Calculated properties

* AlN, germanium–vacancy complex (Ge_Al–V_Al), charge +1, spin 3/2, about Cs symmetry, nucleus: Al with 4 N at 1.87 to 1.89 Å, 1.88 Å from the atom with the most spin, mean of 2 alike: DD-PBE0 on HSE06 geometries (remark: the isotropic part lacks core polarization) isotropic ²⁷Al hyperfine coupling a -9.35 MHz, axial ²⁷Al hyperfine coupling b (A∥ = a + 2b) 0.38 MHz
* alpha-Al2O3, lanthanum–zirconium complex (La_Al–Zr_Al), charge +2, spin 1/2, about C1 symmetry, nucleus: Al with 6 O at 1.77 to 2.24 Å, 2.24 Å from the atom with the most spin: HSE06 hybrid DFT (remark: the isotropic part lacks core polarization) isotropic ²⁷Al hyperfine coupling a -19.9 MHz, axial ²⁷Al hyperfine coupling b (A∥ = a + 2b) 0.36 MHz